First-principles data

| crystal | symmetry | case | theory | remark | result |
|---|---|---|---|---|---|
| tetragonal Hf2ZrTiSe8 | I-4 | - | GGA-PBEsol | doubtful: the gap is so narrow that the bands may be inverted | hole eff. mass (directional harmonic avg.) 0.297 mₑ |
| hexagonal NbReS2Se2 | P-6m2 | [1-100] axis strained uniaxially by -1% | rev-vdW-DF2 | - | electronic DOS in a window of about ±0.2 eV centered on the Fermi energy 0.750 states/eV per atom; strain energy per atom 0.721 meV atom⁻¹; stress along the uniaxial loading direction (positive for tension) -1.012 GPa |
| HfZrMn2Si2 | P-62m | - | SevenNet-l3i5 (machine-learned potential) | - | K0 124 GPa |
| monoclinic Ga3AlN2P2 | Cm | strained +2.25% in shear between [010] and [100] | PET-MAD-S 1.6 (machine-learned potential) | - | strain energy per atom 1.131 meV atom⁻¹; shear stress σs 1.083 GPa |
| Bi2TeSe | P3m1 | - | GW (G0W0 from PBE) | doubtful: the step to a band edge, which was taken from another method's bands, may not hold here | calculated energy band gap 0.39 eV |
| BiNbI8 | C2/m | - | PET-OMat-S+D3(BJ) (machine-learned potential) | - | polycrystalline shear modulus in the Voigt-Reuss-Hill approximation 6.61 GPa; Young's modulus (Voigt–Reuss–Hill average) 16.97 GPa |
| monoclinic CoCu | C2/m | uniaxial ε_[100] = +1.6%, ε⊥ = 0 | GGA-PBE | - | maximum atom-resolved spin moment 1.614 μB; strain energy per atom 2.370 meV atom⁻¹; stress along the uniaxial loading direction (positive for tension) 4.064 GPa |
| AlB2-type zirconium diboride | P6/mmm | -1.2% (0001) biaxial strain | GGA-PBE | - | lowest optical phonon frequency at Γ (imaginary shown as negative) 455.9 cm^-1 |